According to PBEsol, Zn2NF in I41/amd has a theoretical minimum vertical band gap of 0.535 eV.

At the HSE06 level, YVO4 in P2/c shows a theoretical E$_{g}$ of 3.84 eV. Experiment gives YVO4 (I41/amd) an optical gap of 4.0 eV (approximate absorption edge).